First-principles data

[HSE06 (relaxed in HSE06)] interstitial H in amorphous In-Ga-Zn oxide (In:Ga:Zn = 4:1:1) (remark: a learned potential made the glass; not checked against measurements; leaves out levels buried in the valence band; some of its traps are shallow in r2SCAN, and may ionise in a larger cell): standard deviation over sites of the filled Kohn-Sham defect level (charge -1, as a hydroxyl beside two trapped electrons) = 0.35 eV
[harmonic transition-state theory on RPBE//rev-vdW-DF2] *Ta(NH2)Br3 → *Ta(HBr)(NH)Br2 on ε-TaN(10-11) (N-terminated) (remark: only an estimate, as no saddle converged): log10 k_f(200 °C) in s⁻¹ = -2.6, log10 k_f(300 °C) in s⁻¹ = 0.2, log10 k_f(400 °C) in s⁻¹ = 2.2, log10 of the reverse rate constant in s⁻¹ at 300 °C = 5.8